compound  symmetry  functional  density of states within about 0.2 eV of the Fermi level [states/eV per atom]
Sc5SbBi4  Immm  r2SCAN+rVV10  0.158